A (10-10)-oriented surface of Sc6IrSb2 (P-62m) (13.2 Å film) was studied in r²SCAN+SOC, where its electronic density of states near the Fermi level (within about 0.2 eV) equals 1.077 states/eV per atom.